Calculated properties

[PW91] hcp Ru(10-10) surface, slab thickness = 11.8 Å: density of electronic states g(E) within roughly 0.2 eV on either side of the Fermi level = 1.180 states/eV per atom
[optB88-vdW] MgPt2Al, slab model of the (001) surface, film thickness ~10 Å, plane indexed on the ordered lattice, Ag replacing the outermost Mg atoms (remark: doubtful): density of electronic states g(E) within roughly 0.2 eV on either side of the Fermi level = 0.325 states/eV per atom
[DFT (PBE)] Si2CGe(1 0 0) surface [Pmn21], slab thickness = 11.7 Å: density of electronic states g(E) within roughly 0.2 eV on either side of the Fermi level = 0.101 states/eV per atom
[r2SCAN meta-GGA] Cr, slab model of the (111) surface, thickness ≈ 11 Å, Mn substituted for the outermost Cr: density of electronic states g(E) within roughly 0.2 eV on either side of the Fermi level = 0.734 states/eV per atom
[DFT (PBE)] WMoSi4(0 1 0) surface [Pmmn], slab thickness = 3.9 Å: density of electronic states g(E) within roughly 0.2 eV on either side of the Fermi level = 1.164 states/eV per atom
[DFT (PBEsol)] Na3Sn, (100) film, about 10 Å thick, with Cd for the outermost Na (remark: doubtful): density of electronic states g(E) within roughly 0.2 eV on either side of the Fermi level = 0.345 states/eV per atom
[DFT-LDA] Au3Bi(0 0 1) surface [Pmmn], slab thickness = 12.3 Å (remark: doubtful): density of electronic states g(E) within roughly 0.2 eV on either side of the Fermi level = 0.375 states/eV per atom
[WC+SOC] W2MoSi6 [C2/m]: density of electronic states g(E) within roughly 0.2 eV on either side of the Fermi level = 0.090 states/eV per atom
[DFT (PBE)] Ti2HfCN2(1 1 0) surface [I4/mmm], slab thickness = 8.9 Å: density of electronic states g(E) within roughly 0.2 eV on either side of the Fermi level = 0.314 states/eV per atom
[r²SCAN+rVV10] ThCr2Si2-type BaRh2As2 [I4/mmm]: density of electronic states g(E) within roughly 0.2 eV on either side of the Fermi level = 0.665 states/eV per atom
[PW91] TiSi, slab model of the (110) surface, ~7 Å thick: density of electronic states g(E) within roughly 0.2 eV on either side of the Fermi level = 0.922 states/eV per atom
[r2SCAN meta-GGA] In3GaTe4(0 1 0) surface [P-1], slab thickness = 7.0 Å: density of electronic states g(E) within roughly 0.2 eV on either side of the Fermi level = 0.334 states/eV per atom
[DFT (PBE)] PdAuSn2(11-20) surface [P-3m1], slab thickness = 6.4 Å: density of electronic states g(E) within roughly 0.2 eV on either side of the Fermi level = 0.512 states/eV per atom
[DFT (PBE)] AgAl3(0 0 1) surface [C2/m], slab thickness = 9.9 Å (remark: doubtful): density of electronic states g(E) within roughly 0.2 eV on either side of the Fermi level = 0.367 states/eV per atom
[DFT (PBEsol)] Y2In [P63/mmc]: density of electronic states g(E) within roughly 0.2 eV on either side of the Fermi level = 1.335 states/eV per atom
[DFT (PBEsol)] Hf2Au, slab model of the (110) surface, thickness ≈ 9 Å, Cu substituted for the outermost Au: density of electronic states g(E) within roughly 0.2 eV on either side of the Fermi level = 1.248 states/eV per atom